Computed values

Ca2Mg3Pd2 in C2/m / r²SCAN / calculated band gap: 0.00 eV
trigonal CsTmCdBr<sub>6</sub> in P312 / HSE (remark: 4f levels left out) / calculated band gap: 4.70 eV
fluorite-type SrCl<sub>2</sub> in Fm-3m / GW (G0W0@r2SCAN) / calculated band gap: 8.11 eV [experimental value: band gap = 7.5 eV]
triclinic C<sub>13</sub>H<sub>10</sub>Cl<sub>5</sub>NO in P-1 / r2SCAN+rVV10 / calculated band gap: 3.45 eV
monoclinic Rb<sub>4</sub>CuF<sub>7</sub> in C2/m / r²SCAN / calculated band gap: 0.57 eV
trigonal RbNaPbCl<sub>6</sub> in P312 / HSE / calculated band gap: 2.99 eV
KMnSb in P4/nmm / HSE / calculated band gap: 1.76 eV
monoclinic C<sub>7</sub>H<sub>6</sub>O<sub>4</sub>S in P2<sub>1</sub>/c / HSE / calculated band gap: 3.82 eV
tetragonal Zn<sub>2</sub>SnSiAs<sub>4</sub> in I-42m / HSE / calculated band gap: 0.75 eV
monoclinic SiBr<sub>2</sub>Cl<sub>2</sub> in C2/c / r2SCAN+rVV10 / calculated band gap: 5.02 eV
tetragonal Y(CO<sub>3</sub>)<sub>2</sub> in I-42d / HSE / calculated band gap: 0.00 eV
SbHCl6 in P-1 / r2SCAN+rVV10 / calculated band gap: 2.32 eV